Task: estimate the transition-state theory on rev-vdW-DF2//r2SCAN+rVV10 result for Mo(CO)6 adsorbed on a-SiO2 (4.1 Si-CH3/nm²) (1.45 nm² cell, gas at 10 Pa) (remark: not checked against measurements; one patch of a glass that a learned potential made; the slab may have a lower form).
Answer: log10 of the equilibrium site occupancy (fraction of sites) by the intact molecule at 250 °C, neglecting reactions -9.2

Q: What does transition-state theory on rev-vdW-DF2//r2SCAN+rVV10 give for Mo(C6H6)2 adsorbed on a full inhibitor layer of acetylacetone (enol) (bound by Hacac → C5H7O2* + ½ H2; 2.7 per nm²) on clean (110) facet of W (1.48 nm² cell, gas at 10 Pa) (remark: not checked against measurements; a structure isn't fully relaxed; with estimated vibrations)?
A: The log10 of the equilibrium site occupancy (fraction of sites) by the intact molecule at 250 °C, neglecting reactions is -8.0.

Q: What does transition-state theory on rev-vdW-DF2//r2SCAN+rVV10 give for dicarbonyl(methylcyclopentadienyl)(nitrosyl)molybdenum adsorbed on a full inhibitor layer of acetylacetone (enol) (bound by Hacac + NH2* → C5H7O2* + NH3; 3.4 per nm²) on non-crystalline Si3N4 with 4.3 surface NH2 and 4.3 surface NH per square nanometer (1.16 nm² cell, gas at 10 Pa) (remark: not checked against measurements; one patch of a glass that a learned potential made; the slab has a lower form; with estimated vibrations)?
A: The log10 of the equilibrium site occupancy (fraction of sites) by the intact molecule at 250 °C, neglecting reactions is -9.5.

Task: estimate the transition-state theory on ωB97M-V//r2SCAN+rVV10 result for bis(dimethylamino)dimethylsilane adsorbed on a-Al2O3 (7.2 OH/nm²) (1.11 nm² cell, gas at 10 Pa) (remark: not checked against measurements; one patch of a glass that a learned potential made; the slab has a lower form).
Answer: log10 of the equilibrium site occupancy (fraction of sites) by the intact molecule at 250 °C, neglecting reactions -3.5

Q: What does transition-state theory on optB88-vdW//r2SCAN+rVV10 give for HfCl4 adsorbed on a full inhibitor layer of ethanol (bound by EtOH → C2H5O* + ½ H2; 5.7 per nm²), less one molecule per cell, on clean (0001) facet of Ru (1.57 nm² cell, gas at 10 Pa) (remark: not checked against measurements; the inhibitors move aside, over an unknown barrier; with estimated vibrations)?
A: The log10 of the equilibrium site occupancy (fraction of sites) by the intact molecule at 250 °C, neglecting reactions is 0.0.